Calculated properties

crystal  case  theory  remark  initial-state O 1s core-level shift (CLS) from the mean O binding energy in the defect-free film [eV]  initial-state O 1s core-level binding energy shift relative to the same atom in the defect-free structure [eV]
amorphous In-Ga-Zn-O (In:Ga:Zn = 1:4:1)  O atom (bonded to 2 In and 1 Ga; 3.54 Å from the defect) at an O vacancy holding one H (charge -1; as H on metal; the missing O was bonded to 1 In, 1 Ga and 1 Zn; nearest metals Ga at 1.5 Å, In at 1.8 Å, Zn at 2.3 Å, In at 3.4 Å and Ga at 3.6 Å)  r2SCAN  not checked against measurements; a learned potential made the glass; metals trap two of the electrons, and in HSE06 such forms are almost never as stable as charge +1; without the cell's charged background, about 0.2 eV higher per unit of positive charge; with the core hole its sign may differ  0.03  -0.09
amorphous indium-zinc oxide (2:1 In:Zn)  O atom (bonded to 3 In and 1 Zn; 2.66 Å from the defect) at interstitial H (charge +1; as a hydroxyl; nearest metals Zn at 2.3 Å, In at 2.6 Å, In at 2.7 Å, In at 2.7 Å and In at 2.8 Å)  r2SCAN  not checked against measurements; a learned potential made the glass; the structure isn't a minimum in HSE06; without the cell's charged background, about 0.2 eV higher per unit of positive charge; with the core hole its sign may differ  0.14  -0.03
amorphous In-Ga-Zn oxide (In:Ga:Zn = 3:2:1)  O atom (bonded to 1 In, 1 Ga and 1 Zn; 3.83 Å from the defect) at an O vacancy holding one H (charge +1; as H on metal; the missing O was bonded to 1 Ga and 3 Zn; nearest metals Ga at 1.8 Å, Zn at 2.1 Å, Zn at 2.4 Å, Zn at 2.5 Å and In at 3.2 Å)  r2SCAN  not checked against measurements; a learned potential made the glass; without the cell's charged background, about 0.2 eV higher per unit of positive charge; with the core hole its sign may differ  0.29  -0.11
amorphous form of Ga2O3  O atom (bonded to 3 Ga; 2.79 Å from the defect) at an O vacancy holding one H (charge -1; as H on metal; the missing O was bonded to 3 Ga; nearest metals Ga at 1.4 Å, Ga at 1.7 Å, Ga at 2.1 Å, Ga at 3.1 Å and Ga at 3.5 Å)  r2SCAN  not checked against measurements; a learned potential made the glass; metals trap two of the electrons; without the cell's charged background, about 0.2 eV higher per unit of positive charge; with the core hole its sign may differ  0.05  -0.28
amorphous indium-gallium oxide (2:1 In:Ga)  O atom (bonded to 2 In and 2 Ga; 3.41 Å from the defect) at an O vacancy holding one H (charge -1; as H on metal; the missing O was bonded to 1 In and 2 Ga; nearest metals In at 1.7 Å, Ga at 1.9 Å, Ga at 2.4 Å, In at 3.2 Å and Ga at 3.4 Å)  r2SCAN  not checked against measurements; a learned potential made the glass; it may ionize in a larger cell; metals trap two of the electrons, and in HSE06 such forms are almost never as stable as charge +1; without the cell's charged background, about 0.2 eV higher per unit of positive charge; with the core hole its sign may differ  -0.38  -0.26
amorphous Ga-Zn oxide (Ga:Zn = 1:5)  O atom (bonded to 4 Zn; 3.11 Å from the defect) at interstitial H (charge -1; as a hydroxyl; nearest metals Zn at 2.4 Å, Zn at 2.4 Å, Zn at 2.5 Å, Ga at 2.6 Å and Zn at 2.8 Å)  r2SCAN  not checked against measurements; a learned potential made the glass; metals trap two of the electrons, and in HSE06 such forms are almost never as stable as charge +1; without the cell's charged background, about 0.2 eV higher per unit of positive charge; with the core hole its sign may differ  0.13  0.09
amorphous gallium-zinc oxide (1:1 Ga:Zn)  O atom (bonded to 2 Ga and 1 Zn; 3.50 Å from the defect) at an O vacancy (charge +2; the missing O was bonded to 4 Zn; nearest metals Zn at 1.8 Å, Zn at 2.1 Å, Zn at 2.4 Å, Zn at 2.5 Å and Ga at 3.0 Å)  r2SCAN  not checked against measurements; a learned potential made the glass; without the cell's charged background, about 0.2 eV higher per unit of positive charge; with the core hole its sign may differ  -0.49  0.04
amorphous In-Ga oxide (In:Ga = 1:5)  O atom (bonded to 1 In and 2 Ga; 2.95 Å from the defect) at an O vacancy holding one H (charge -1; as H on metal; the missing O was bonded to 3 Ga; nearest metals Ga at 1.8 Å, Ga at 1.8 Å, Ga at 2.0 Å, Ga at 3.3 Å and Ga at 3.6 Å)  r2SCAN  not checked against measurements; a learned potential made the glass; metals trap two of the electrons, and in HSE06 such forms are almost never as stable as charge +1; without the cell's charged background, about 0.2 eV higher per unit of positive charge; with the core hole its sign may differ  -0.18  -0.10
amorphous gallium-zinc oxide (2:1 Ga:Zn)  O atom (bonded to 1 Ga and 3 Zn; 3.35 Å from the defect) at interstitial H (charge -1; as H on metal; nearest metals Ga at 1.6 Å, Zn at 2.5 Å, Zn at 3.0 Å, Zn at 3.1 Å and Zn at 3.2 Å)  r2SCAN  not checked against measurements; a learned potential made the glass; usually not the lowest form at this charge; without the cell's charged background, about 0.2 eV higher per unit of positive charge; with the core hole its sign may differ  0.47  0.08
amorphous indium-zinc oxide (1:2 In:Zn)  O atom (bonded to 3 In and 1 Zn; 3.39 Å from the defect) at interstitial H (charge -1; as a hydroxyl; nearest metals Zn at 2.4 Å, Zn at 2.4 Å, In at 2.6 Å, In at 2.7 Å and Zn at 2.7 Å)  r2SCAN  not checked against measurements; a learned potential made the glass; it may ionize in a larger cell; metals trap two of the electrons, and in HSE06 such forms are almost never as stable as charge +1; includes a lasting rearrangement of the glass; without the cell's charged background, about 0.2 eV higher per unit of positive charge; with the core hole its sign may differ  0.05  -0.17
amorphous In2O3  O atom (bonded to 4 In; 2.48 Å from the defect) at an O vacancy holding one H (charge -1; as H on metal; the missing O was bonded to 3 In; nearest metals In at 1.7 Å, In at 1.9 Å, In at 2.2 Å, In at 3.3 Å and In at 3.7 Å)  r2SCAN  not checked against measurements; a learned potential made the glass; the structure isn't a minimum in HSE06; it may ionize in a larger cell; metals trap two of the electrons, and in HSE06 such forms are almost never as stable as charge +1; without the cell's charged background, about 0.2 eV higher per unit of positive charge; with the core hole its sign may differ  -0.24  -0.22
amorphous In-Ga oxide (In:Ga = 1:1)  O atom (bonded to 5 In; 3.56 Å from the defect) at an O vacancy (charge 0; the missing O was bonded to 3 In and 1 Ga; nearest metals Ga at 1.6 Å, In at 2.1 Å, In at 2.3 Å, In at 2.6 Å and In at 3.2 Å)  r2SCAN  not checked against measurements; a learned potential made the glass; with the core hole its sign may differ  0.16  -0.04